scandium disilicate (space group P4₃2₁2) | DD-r2SCANH | DD-r2SCANH minimum direct gap minus fundamental gap: 0.05 eV
barium platinum cadmium boride BaPt₄CdB₂ (space group I-42m), face: (0 0 1) | r2SCAN meta-GGA | weighted surface energy γ̄ (Wulff shape): 0.97 J m⁻² | flatness of the Wulff polyhedron: 1.59 | elongation of the crystal's equilibrium form: 1 | equilibrium crystal shape (ECS) sphericity Ψ: 0.89 | formation energy of a 5 nm nanoparticle: -0.400 eV atom⁻¹ | area fraction of {001} facets in the Wulff shape: 21 %